DFT results

With DFT (r2SCAN), we obtain for CuSnV2 (space group #12) a ΔH_f of -0.1 eV atom⁻¹.
With DFT (r2SCAN), we obtain for CuMgOF2 (space group P2/m) a ΔH_f of -2.6 eV atom⁻¹.